r2SCAN meta-GGA gives HfB2 (#191) (AlB2 prototype, [2-1-10] tensile loading, all other stresses zero) (remark: past the first instability in r2SCAN) a transverse strain (perpendicular to the load and to [0001], at 27.5% tensile strain) of -1.3 %, a transverse strain (perpendicular to the load and to [0001], at 30% tensile strain) of -1.6 % and a transverse strain (perpendicular to the load and to [0001], at 32.5% tensile strain) of -1.9 %.

r2SCAN meta-GGA gives NbN (#225) (tensile axis [100], superimposed isotropic tension held at 2 GPa, remaining stresses relaxed, with the hydrostatically expanded crystal as the stress and strain reference) (remark: in r2SCAN the structure is unstable, or nearly so, even before it's strained) a transverse strain (perpendicular to the load and to [010], at 15% tensile strain) of -2.5 %.

r2SCAN meta-GGA predicts that IrSi (#62) (MnP-type phase, cell edges b < a < c, stretched along [010] with zero transverse and shear stresses) has a transverse strain (along [100], at 15% tensile strain) of -2.8 %.

r2SCAN meta-GGA gives RuSi (#221) (under uniaxial tension along [210], all other stress components relaxed) (remark: past the first instability in r2SCAN) a transverse strain (along [001], at 7.5% tensile strain) of -0.7 %, a transverse strain (along [001], at 10% tensile strain) of -0.9 %, a transverse strain (along [001], at 12.5% tensile strain) of -1.2 %, a transverse strain (along [001], at 15% tensile strain) of -1.5 %, a transverse strain (along [001], at 17.5% tensile strain) of -1.9 % and a transverse strain (along [001], at 20% tensile strain) of -2.1 %.